First-principles data

IrAg₂CuAl₄ (#156), -1.6% [11-20] uniaxial strain by r²SCAN → a-axis lattice constant 4.234 Å, unit-cell parameter c 8.160 Å, theoretical density 7.693 g/cm³, average nearest-neighbour interatomic distance 2.541 Å, shortest bond length from Cu to its first coordination sphere 2.425 Å, maximum first-shell Cu–neighbour separation r_max 2.981 Å